NaSi₂N₃ (Cmc2₁), (110)-oriented surface, 9.5 Å thick / DFT (PBE) / IP: 4.46 eV
CSi2 (Imma), (110) surface, 5.1 Å film / DFT (PBE) / IP: 4.22 eV
ilmenite-type LiNbO₃, (0001)-oriented surface, 4.7 Å thick / DFT (PBE) / IP: 6.79 eV
zincblende CdTe, (110)-oriented surface, 6.9 Å thick / DFT (PBEsol) / IP: 5.24 eV; vs observed: ionisation energy 5.78 eV ((110) face, photothreshold)